DFT results

* tetragonal Cl<sub>4</sub>K<sub>2</sub>S (I4/mmm, tetragonal): HSE06 hybrid DFT computed energy band gap 3.6 eV